Calculated properties

Formula; Space group; Case; Theory; Shortest interatomic distance from Bi in the bulk crystal (charge state +1) [angstrom]; Lowdin charge of Bi, bulk defect in charge state +1 [e]
Ge (germanium); Fd3̄m, #227; bismuth on the germanium site at the undissociated screw dislocation, Burgers vector 1/2⟨110⟩, line along ⟨110⟩, core structure: glide set, reconstructed with a double period, one defect per 16.1 Å of line; r²SCAN; 2.70; 0.35